| compound | space group | method | elastic stiffness coefficient c33 [GPa] | elastic stiffness coefficient c44 [GPa] | Poisson's ratio from the Hill-averaged bulk and shear moduli | isotropic aggregate V_P [km s⁻¹] | S-wave velocity of the polycrystalline material [km s⁻¹] | Debye temperature from elastic constants [K] |
|---|---|---|---|---|---|---|---|---|
| Al2Ru3Ta | P4/mmm | GGA-PBEsol | 409.6 | 108.4 | 0.278 | 6.154 | 3.415 | 469.5 |